Simulation summary

Compound; Space group; Case; Method; Result
TaNbMoP₃; #156; N_P (next to 3 Nb and 3 Ta), 1 in 12; LAK; electronic DOS in a window of about ±0.4 eV centered on the Fermi energy 0.338 states/eV per atom
HfTiSe4; P2/m; Ta substituting for Ti, 1 in 4; rVV10; electronic DOS in a window of about ±0.4 eV centered on the Fermi energy 0.382 states/eV per atom
Ni₂AgCuIn₈; #89; -; BEEF-vdW; electronic DOS in a window of about ±0.4 eV centered on the Fermi energy 0.444 states/eV per atom
CaAlSi; #109; Sb_Si, 1 in 10; HSE12; electronic DOS in a window of about ±0.4 eV centered on the Fermi energy 0.224 states/eV per atom
Ba₂GaAsP; #59; neutral Ga_As, 30-atom cell; LDA; electronic DOS in a window of about ±0.4 eV centered on the Fermi energy 0.372 states/eV per atom
FeIr₂; #164; Ru_Fe, 1 in 9; GGA-PBEsol; "electronic DOS in a window of about ±0.4 eV centered on the Fermi energy 1.064 states/eV per atom; spin polarization near the Fermi level -0.06 %; total magnetic moment per cell 17.09 Bohr magnetons; largest local spin magnetic moment μ_spin 2.390 Bohr magnetons"
Ca₂Pd₃Ga; #166; -; HSE; electronic DOS in a window of about ±0.4 eV centered on the Fermi energy 0.324 states/eV per atom
Ti₄CuAl₅; #156; -; LDA; electronic DOS in a window of about ±0.4 eV centered on the Fermi energy 0.798 states/eV per atom
Zr9Mo3PdRh5; P-31m; close pair; HSE03; electronic DOS in a window of about ±0.4 eV centered on the Fermi energy 0.501 states/eV per atom
Mg₂Ir₅CoB₂; #127; -; GGA-PBEsol; "electronic DOS in a window of about ±0.4 eV centered on the Fermi energy 0.564 states/eV per atom; spin polarization near the Fermi level -27.85 %; largest local spin magnetic moment μ_spin 1.842 Bohr magnetons"
Ca₂RhAu₃Ga₄; #115; neutral Rh_Au (4-fold site), 30-atom cell; BEEF-vdW; electronic DOS in a window of about ±0.4 eV centered on the Fermi energy 0.397 states/eV per atom
HfZr₄NbN₆; #156; neutral Vac_Zr (site 3 of 4), 36-atom cell; GGA-PBEsol; electronic DOS in a window of about ±0.4 eV centered on the Fermi energy 0.296 states/eV per atom
Ti6O7; C2/m; N substituting for O (site 3 of 4), 1 in 14; SCAN+rVV10; electronic DOS in a window of about ±0.4 eV centered on the Fermi energy 0.401 states/eV per atom
AgBF₅; #85; O_F (2-fold site), 10% O; GGA-PBEsol; electronic DOS in a window of about ±0.4 eV centered on the Fermi energy 0.267 states/eV per atom
Nb (niobium); #194; -; r²SCAN; electronic DOS in a window of about ±0.4 eV centered on the Fermi energy 0.807 states/eV per atom
Ta2WRu9; P4/mmm; -; r2SCAN+SOC; electronic DOS in a window of about ±0.4 eV centered on the Fermi energy 1.012 states/eV per atom
D022 niobium trialuminide; #139; -; HSE; electronic DOS in a window of about ±0.4 eV centered on the Fermi energy 0.114 states/eV per atom
Ti10Sn7; P-31m; Hf substituting for Ti (14-fold site), 1 in 20; r²SCAN; electronic DOS in a window of about ±0.4 eV centered on the Fermi energy 0.812 states/eV per atom
Ba2AgCu; R3m; neutral Ba vacancy (site 1 of 2), 28-atom cell; LDA; electronic DOS in a window of about ±0.4 eV centered on the Fermi energy 0.632 states/eV per atom
Ni2CuAl; R-3m; Si substituting for Al, 25% Si; LDA; "electronic DOS in a window of about ±0.4 eV centered on the Fermi energy 1.051 states/eV per atom; largest local spin magnetic moment μ_spin 0.026 Bohr magnetons"
Sr2IrAuIn4; Amm2; neutral In-on-Au antisite, 32-atom cell; HSE; electronic DOS in a window of about ±0.4 eV centered on the Fermi energy 0.377 states/eV per atom
YV₂Pd₉; #123; -; GGA-PBEsol; "electronic DOS in a window of about ±0.4 eV centered on the Fermi energy 0.765 states/eV per atom; spin polarization near the Fermi level 64.50 %; largest local spin magnetic moment μ_spin 0.991 Bohr magnetons"
Ba₂CuN₂; #139; -; r2SCAN+SOC; electronic DOS in a window of about ±0.4 eV centered on the Fermi energy 0.583 states/eV per atom
HfRuNiSi₂; #119; -; BLYP; electronic DOS in a window of about ±0.4 eV centered on the Fermi energy 0.473 states/eV per atom
HfZrRuRh; #216; neutral Zr_Hf, 32-atom cell; GGA-PBEsol; electronic DOS in a window of about ±0.4 eV centered on the Fermi energy 0.756 states/eV per atom
CsCl-type ruthenium monosilicide; -; Mn_Ru, 1 in 16; BEEF-vdW; electronic DOS in a window of about ±0.4 eV centered on the Fermi energy 0.167 states/eV per atom
TaCoTe2; P21/c; -; rVV10; electronic DOS in a window of about ±0.4 eV centered on the Fermi energy 0.773 states/eV per atom
Sr₂ZnGa₃Al₄; #115; -; GGA-PBEsol; electronic DOS in a window of about ±0.4 eV centered on the Fermi energy 0.255 states/eV per atom
HfWAs₂; #26; -; LAK; electronic DOS in a window of about ±0.4 eV centered on the Fermi energy 0.338 states/eV per atom
TaSe2; P-6m2; Re substituting for Ta (site 3 of 3), 1 in 12; optB88-vdW; electronic DOS in a window of about ±0.4 eV centered on the Fermi energy 0.620 states/eV per atom
NbWRuCo₅; #25; neutral Vac_Co (site 2 of 5), 32-atom cell; r²SCAN; electronic DOS in a window of about ±0.4 eV centered on the Fermi energy 0.849 states/eV per atom
TiV5W2; I4/mmm; -; HSE; electronic DOS in a window of about ±0.4 eV centered on the Fermi energy 1.073 states/eV per atom